Calculated properties

V$_{\mathrm{Ga}}$-Si$_{\mathrm{Ga}}$ in IGZO (P2/m, #10) (ordered rows of Ga and Zn, defect charge -2, C1 point symmetry) was studied in r²SCAN, where its average distance between the defect Si atom and 2 neighboring O atoms equals 1.626 angstrom and its total magnetic moment (spin contribution) equals 0 Bohr magnetons.
Li$_{\mathrm{i}}$-Si$_{\mathrm{Hf}}$ in monoclinic hafnium oxide (P2$_1$/c, #14) (charge state -1, C1 symmetry) was studied in r²SCAN, where its average distance between the defect Si atom and 2 neighboring O atoms equals 1.703 angstrom, its average distance between the defect Li atom and 2 neighboring O atoms equals 1.947 angstrom and its total magnetic moment (spin contribution) equals 0 Bohr magnetons.
Si on Hf's site next to a vacancy of Zr in HfZrO4 (Pc) (polar orthorhombic phase, Hf and Zr in alternate (001) planes, charge -4, C1 symmetry) was studied in HSE06 at r2SCAN's lattice, where its average distance between the defect Si atom and 2 neighboring O atoms equals 1.606 angstrom.